crystal & system & method & remark & result \\
\hline
H-covered Si(110) with one adatom bound to each topmost Si & etch step (*Si)(*SiH)SiF2 + HF(g) + HF(g) → (*SiH)SiF3 + *SiH + HF(g) (HF breaking the Si-Si back bond, with a second HF as the proton's relay; once the site has reacted with 1 HF), 1.25 nm² slab model & r²SCAN+rVV10 & - & equilibrium length of the product's new Si-F bond 1.59 Å; equilibrium length of the product's new Si-H bond 1.49 Å \\
hydroxylated α-quartz SiO2(0001) (9.7 geminal silanols/nm²) & etch step (*O)2SiCl2 + HF(g) → (*O)SiCl2F + *OH (HF breaking the Si-O back bond), 1.44 nm² slab model & r²SCAN+rVV10 & - & equilibrium length of the product's new Si-F bond 1.59 Å; equilibrium length of the product's new O-H bond 0.97 Å \\
amorphous Si2N2O surface with 1.7 NH2/nm², 3.4 OH/nm² and 3.4 NH/nm² & etch step (*N)(*O)2Si(NH2) + HF(g) + H2O(g) → (*N)(*O)2SiF + H2O(g) + NH3(g) (HF replacing NH2, with H2O as the proton's relay), Si site with initial bond lengths Si-O 1.63, 1.64 Å and Si-N 1.71, 1.72 Å, breaking the 1.71 Å bond, 1.18 nm² cell & r²SCAN+rVV10 & its edge-sharing tetrahedra may be unusually reactive; one patch of a glass that a learned potential made; one site of one small amorphous model; the surface is metastable, as it has a lower form & equilibrium length of the product's new Si-F bond 1.59 Å \\
(100)-oriented Si0.5Ge0.5 with every surface dimer passivated as Si–OH and Ge–H, on alternate sides of the dimer row & etch step (*Ge)(*GeH)(*Si)Si(OH) + HF(g) + HF(g) → (*Ge)(*Si)SiF(OH) + *GeH2 + HF(g) (HF breaking the Si-Ge dimer bond, with a second HF as the proton's relay), Si site with initial bond lengths Si–O 1.66 Å, Si–Si 2.36 Å, Si–Ge 2.40 and 2.46 Å, cleavage of the 2.46 Å bond, 1.22 nm² surface cell & r²SCAN+rVV10 & one random arrangement of the alloy & equilibrium length of the product's new Si-F bond 1.61 Å; equilibrium length of the product's new Ge-H bond 1.53 Å \\
β-Si3N4(0001) with OH and NH coverages of 6.0 and 6.0 nm⁻² & etch step (*N)2(*NH)Si(OH) + HF(g) → (*N)2SiF(OH)···*NH2 (HF adding across the Si-N back bond (to *NH), with a neighbouring group of the surface as the proton's relay), 1.50 nm² slab model & r²SCAN+rVV10 & the surface is metastable, as it has a lower form & equilibrium length of the product's new Si-F bond 1.75 Å; equilibrium length of the product's new O-H bond 0.96 Å; equilibrium length of the product's new N-H bond 1.03 Å \\